Computed values

TASK predicts that Al on Si's site near the interface of pseudomorphic Si0.75Ge0.25 on Si(001) (distance from interface 1 into Si0.75Ge0.25 = 2.1 Å, 4 bonds to Si) (remark: one site in one model; shallow levels aren't counted) has a stable charge across the gap of Si0.75Ge0.25 of -1 e.